BaLaZn2Ge2 (P-3m1) by r2SCAN -> interband ε2 (3 eV) 12, interband ε2 (5 eV) 7.6
Y2IrCu (P21/m, #11) by r2SCAN -> permittivity at 633 nm (ε1) 0.47, permittivity at 633 nm (ε2) 16